RbKPdBr4 (Pmmm) (at 1.5 GPa) was studied in r²SCANh, where its calculated band gap equals 2.26 eV.

Within HSE, the potassium hafnium hydride K2HfH6 (P-62m) (+1.5% (0001) biaxial strain, out-of-plane dimension fixed) is found to have a calculated band gap of 4.91 eV.

Al6As5Sb (Pmm2) was studied in GGA-PBEsol, where its calculated band gap equals 0.75 eV.

Within GGA-PBEsol, the sodium lanthanum telluride NaLaTe2 (R3m) is found to have a calculated band gap of 1.31 eV.

In2Al2N3P (C2) was studied in GW (G0W0@HSE06), where its calculated band gap equals 1.61 eV.

RaAuSF (P4/nmm) (keeping the RaAgSF lattice) was studied in HSE, where its calculated band gap equals 1.21 eV.

MgCd2WO6 (R3) (at 2.5 GPa) was studied in HSE, where its calculated band gap equals 4.06 eV.

Mg5Zr3 (I4/mmm) was studied in HISS, where its calculated band gap equals 0.00 eV.